Simulation summary

HSE predicts that CrVO3 (P1) has a computed band gap of 2.15 eV.
r²SCAN gives cubic Tl2ThTeO6 (Fm-3m, #225) a computed band gap of 2.72 eV.
r²SCAN predicts that Er12Re5C15 (P-62m) (remark: 4f levels left out) has a computed band gap of 0.00 eV.
HSE gives trigonal PbCeWO6 (P-31c, #163) a computed band gap of 2.63 eV.
HSE gives orthorhombic RbUIrO6 (Imma, #74) a computed band gap of 1.15 eV.
HSE gives trigonal Ba3LaRh2O9 (P-3m1, #164) a computed band gap of 0.54 eV.
HSE predicts that monoclinic MgTi3Se6 (P21/m, #11) has a computed band gap of 0.48 eV.
HSE predicts that monoclinic K2CdUTe4 (P2/m, #10) has a computed band gap of 1.40 eV.